Simulation summary

rev-vdW-DF2 gives the reaction of adsorbed MoCl$_5$ with adsorbed B to give adsorbed MoCl$_4$ and adsorbed BCl on Mo(110) pre-covered with 23.2 B atoms per nm² (1.12 nm² cell) (remark: this method missed its lab check on clean surfaces' barriers; an adsorbed state may be short-lived; the barrier may be too low, as DFT didn't follow the whole path; DFT didn't follow the whole path) a reverse activation barrier from the separately adsorbed products of 3.49 eV.